Calculated properties

At the GGA-PBE level, SiO$_{2}$ (No. 44) shows a ΔH$_{f}$ of -2.73 eV atom⁻¹. Experimentally, SiO2 (quartz, P3121) has a formation enthalpy of -217.5 kcal/mol (298 K).